First-principles data

compound; symmetry; case; theory; remark; result
BaGaNbO5; C2/c; electron transport; HSE06 + spin-orbit coupling; -; "900 K Seebeck coefficient when doped to 1e+18 carriers per cubic centimeter -756 μV K⁻¹; 900 K Seebeck coefficient when doped to 1e+19 carriers per cubic centimeter -558 μV K⁻¹; 900 K Seebeck coefficient when doped to 1e+20 carriers per cubic centimeter -362 μV K⁻¹; 900 K Seebeck coefficient when doped to 1e+21 carriers per cubic centimeter -178 μV K⁻¹"
V2(PO4)3; P-1; -; r2SCAN+U; -; "one-dimensional r.m.s. amplitude of vibration of vanadium atoms at 298 K 0.068 Å; one-dimensional r.m.s. amplitude of vibration of phosphorus atoms at 298 K 0.069 Å; one-dimensional r.m.s. amplitude of vibration of oxygen atoms at 298 K 0.103 Å"
PdTiF6; R-3; 300 K; DFT-r2SCAN; -; "phonon frequency at 50% of cumulative κ_lat (grain size 100 nm) 57 cm-1; phonon frequency at 90% of cumulative κ_lat (grain size 100 nm) 153 cm-1"
Ba3Ho2Cu2PtO10; C2/m; -; DFT-r2SCAN; -; "vibrational Helmholtz energy A_vib at 50 K 53 meV/atom; vibrational Helmholtz energy A_vib at 100 K 50 meV/atom; vibrational Helmholtz energy A_vib at 200 K 38 meV/atom; vibrational Helmholtz energy A_vib at 298 K 16 meV/atom; vibrational Helmholtz energy A_vib at 600 K -88 meV/atom; vibrational Helmholtz energy A_vib at 1000 K -283 meV/atom"
Ba2ScGaO5; Imma; electron transport; HSE06 + spin-orbit coupling; -; "600 K Seebeck coefficient when doped to 1e+18 carriers per cubic centimeter -517 μV K⁻¹; 600 K Seebeck coefficient when doped to 1e+19 carriers per cubic centimeter -321 μV K⁻¹; 600 K Seebeck coefficient when doped to 1e+20 carriers per cubic centimeter -143 μV K⁻¹; 600 K Seebeck coefficient when doped to 1e+21 carriers per cubic centimeter -39 μV K⁻¹"
Zn2MnWN4; I-42m; -; DFT-r2SCAN; without LO-TO splitting; ω_max(Γ) 868 cm-1
BaCoRhO6; P1; -; r2SCAN+U; -; "mean Ba on-site force constant 78 N/m; mean Co on-site force constant 474 N/m; mean Rh on-site force constant 575 N/m; mean O on-site force constant 206 N/m"
rhombohedral B4C; R-3m; electrons; HSE06 + spin-orbit coupling; -; "maximum power factor divided by relaxation time at room temperature 22 ×10¹⁰ W/(m K² s); maximum power factor divided by relaxation time at 600 K 51 ×10¹⁰ W/(m K² s); maximum power factor divided by relaxation time at 900 K 70 ×10¹⁰ W/(m K² s)"